CeIn3 (Pm-3m), (110) surface by r2SCAN => specific surface energy 0.91 J m-2
Nb3B2 (P4/mbm), (201) surface by r2SCAN => specific surface energy 2.94 J m-2